| Crystal | Case | Method | Remark | Harm. freq. [cm^-1] |
|---|---|---|---|---|
| a-SiO2 surface at a coverage of 4.1 OH/nm² | band of the symmetric Si-O stretch of O bonded to Mo and Si (mixed with the Si-O stretch of O bonded to Mo and Si; Mo-O stretch of O bonded to Mo and Si; one mode per cell) at the reacting site after the step O-H* + (O)2MoCl3* → (O)3MoCl2* + HCl (earlier: MoCl5 binds at O-H and loses Cl as HCl, then the grafted group loses Cl as HCl to another O-H), A_cell = 1.5 nm² | rev-vdW-DF2 | such values missed their lab check in r2SCAN+rVV10; one small patch, and a learned potential made the glass; the product may have lower forms | 946 |
| Si(110) slab with H atoms on the remaining surface sites | loss peak (mostly the Si-H stretch of SiH bonded to three Si) in the infrared difference spectrum (after less before, reacting groups only, field normal to the surface, 20 cm-1 line width) of the step GeCl4(g) → GeCl3* + Cl* (at two bonded surface atoms (bare Si and bare Si)), A_cell = 1.3 nm² | r2SCAN+rVV10 | the product may have lower forms | 2143 |
| β-Si3N4(0001) with 6.0 NH2 and 6.0 NH per nm² | band of the Mo-N stretch of N bonded to Mo and Si (mixed with the Si-N stretch of N bonded to Mo and Si; twist of NH2 bonded to two Si; one mode per cell) at the reacting site before the step N-MoF5* + N2H4 → N-MoF4(NHNH2)* + HF (earlier: MoF6 binds at N-H and loses F as HF; one surface proton had also moved), 1.5 nm² cell | r2SCAN+rVV10 | such values missed their lab check in r2SCAN+rVV10 | 1108 |
| m-HfO2 | W_Hf–H_i, charge 0, C1 symmetry, local vibrational mode: the highest of 3, mainly a stretch of W-H | RPBE at r2SCAN's lattice | - | 2088 |